crystal	case	functional	remark	result
gas-phase ligand exchange MoCp2Cl2 + AlCl3 → MoCpCl3 + AlCpCl2	-	transition-state theory with Eckart tunneling on ωB97M-V//ωB97X-D3(BJ)	not checked against measurements; one step's saddle wasn't found in DFT; needs a change of spin, so may be far slower; another path, which needs no crossing of spins, may set the rate; the pair may be trapped as a complex	common logarithm of the high-pressure-limit reaction probability per collision at 100 °C on the triplet potential energy surface -13.6; common logarithm of the high-pressure-limit reaction probability per collision at 200 °C on the triplet potential energy surface -11.9; common logarithm of the high-pressure-limit reaction probability per collision at 300 °C on the triplet potential energy surface -10.7; common logarithm of the high-pressure-limit reaction probability per collision at 400 °C on the triplet potential energy surface -9.9
gas-phase ligand-exchange reaction SnH₃Cl + AlH₃ → SnH₄ + AlH₂Cl	-	transition-state theory with Eckart tunneling on ωB97M-V//ωB97X-D3(BJ)	not checked against measurements; overstated, as the saddle lies below the reactants	log10 of the ratio of reaction rate to collision rate at 100 °C in the high-pressure limit 0.0; log10 of the ratio of reaction rate to collision rate at 200 °C in the high-pressure limit -0.2; log10 of the ratio of reaction rate to collision rate at 300 °C in the high-pressure limit -0.5; log10 of the ratio of reaction rate to collision rate at 400 °C in the high-pressure limit -0.9
the gas-phase protolysis Si(CH3)3(N(CH3)2) + HBr → SiBr(CH3)2(N(CH3)2) + CH4	-	transition-state theory with Eckart tunneling on ωB97M-V//ωB97X-D3(BJ)	this method missed its lab check on rates	log10 of the ratio of reaction rate to collision rate at 100 °C in the high-pressure limit -20.3; log10 of the ratio of reaction rate to collision rate at 200 °C in the high-pressure limit -17.0; log10 of the ratio of reaction rate to collision rate at 300 °C in the high-pressure limit -14.9; log10 of the ratio of reaction rate to collision rate at 400 °C in the high-pressure limit -13.4
gas-phase ligand-exchange reaction VCl₄ + Si₂H₆ → VHCl₃ + SiH₃SiH₂Cl	-	transition-state theory with Eckart tunneling on ωB97M-V//ωB97X-D3(BJ)	not checked against measurements	log10 of the ratio of reaction rate to collision rate at 100 °C in the high-pressure limit -18.9; log10 of the ratio of reaction rate to collision rate at 200 °C in the high-pressure limit -15.8; log10 of the ratio of reaction rate to collision rate at 300 °C in the high-pressure limit -13.9; log10 of the ratio of reaction rate to collision rate at 400 °C in the high-pressure limit -12.4
gas-phase ligand-exchange reaction SiHI₂CH₃ + Al(CH₃)₃ → SiI₂(CH₃)₂ + AlH(CH₃)₂	-	transition-state theory with Eckart tunneling on ωB97M-V//ωB97X-D3(BJ)	not checked against measurements	log10 of the ratio of reaction rate to collision rate at 100 °C in the high-pressure limit -18.4; log10 of the ratio of reaction rate to collision rate at 200 °C in the high-pressure limit -15.9; log10 of the ratio of reaction rate to collision rate at 300 °C in the high-pressure limit -14.3; log10 of the ratio of reaction rate to collision rate at 400 °C in the high-pressure limit -13.1
the gas-phase reaction Hf(CH3O)3Cp + HOSiH2OSiH2OH → Hf(OSiH2OSiH2OH)(CH3O)3 + CpH	second reactant: a molecular model of a pair of neighbouring silanols; surface modeled: silica	transition-state theory with Eckart tunneling on ωB97M-V//ωB97X-D3(BJ)	not checked against measurements; a proton relay through the neighboring OH wasn't searched, and can be far lower; another of the model's groups binds in the highest saddle, which may lie too low	log10 of the ratio of reaction rate to collision rate at 200 °C in the high-pressure limit -6.8
gas-phase protonolysis Al(CH₃CH(CH₃)O)(CH₃)₂ + N₂H₄ → Al(CH₃CH(CH₃)O)(NH₂NH)(CH₃) + CH₄	-	transition-state theory with Eckart tunneling on ωB97M-V//ωB97X-D3(BJ)	this method missed its lab check on rates	log10 of the ratio of reaction rate to collision rate at 100 °C in the high-pressure limit -9.3; log10 of the ratio of reaction rate to collision rate at 200 °C in the high-pressure limit -8.7; log10 of the ratio of reaction rate to collision rate at 300 °C in the high-pressure limit -8.3; log10 of the ratio of reaction rate to collision rate at 400 °C in the high-pressure limit -7.9
the gas-phase protolysis SiH2I2 + CH3C(O)OH → SiHI2OC(CH3)(O) + H2	-	transition-state theory with Eckart tunneling on ωB97M-V//ωB97X-D3(BJ)	this method missed its lab check on rates	log10 of the ratio of reaction rate to collision rate at 100 °C in the high-pressure limit -16.4; log10 of the ratio of reaction rate to collision rate at 200 °C in the high-pressure limit -14.3; log10 of the ratio of reaction rate to collision rate at 300 °C in the high-pressure limit -12.9; log10 of the ratio of reaction rate to collision rate at 400 °C in the high-pressure limit -11.9
gas-phase silyl group transfer between GeCl₄ and Si₂Cl₆ producing GeCl₃SiCl₃ and SiCl₄	-	transition-state theory with Eckart tunneling on ωB97M-V//ωB97X-D3(BJ)	not checked against measurements	log10 of the ratio of reaction rate to collision rate at 100 °C in the high-pressure limit -47.8; log10 of the ratio of reaction rate to collision rate at 200 °C in the high-pressure limit -38.9; log10 of the ratio of reaction rate to collision rate at 300 °C in the high-pressure limit -33.1; log10 of the ratio of reaction rate to collision rate at 400 °C in the high-pressure limit -28.9
gas-phase proton-transfer reaction Ta(CH₃)₃Cl₂ + HCOOH → Ta(HCOO)(CH₃)₂Cl₂ + CH₄	-	transition-state theory with Eckart tunneling on ωB97M-V//ωB97X-D3(BJ)	this method missed its lab check on rates	log10 of the ratio of reaction rate to collision rate at 100 °C in the high-pressure limit -7.7; log10 of the ratio of reaction rate to collision rate at 200 °C in the high-pressure limit -7.4; log10 of the ratio of reaction rate to collision rate at 300 °C in the high-pressure limit -7.2; log10 of the ratio of reaction rate to collision rate at 400 °C in the high-pressure limit -7.0